At the PBEsol+DMFT level, Ru2Cr (space group Pnma, #62) shows a largest persistent d-electron local moment in the paramagnet of 0.253 Bohr magnetons, a largest unscreened (instantaneous) d-shell local moment of 2.023 Bohr magnetons and a quasiparticle mass renormalisation of 1.279.
At the PBEsol+DMFT level, GaCo4V3 (space group Fmmm, #69) shows a largest persistent d-electron local moment in the paramagnet of 0.675 Bohr magnetons, a largest unscreened (instantaneous) d-shell local moment of 1.938 Bohr magnetons and a quasiparticle mass renormalisation of 2.040.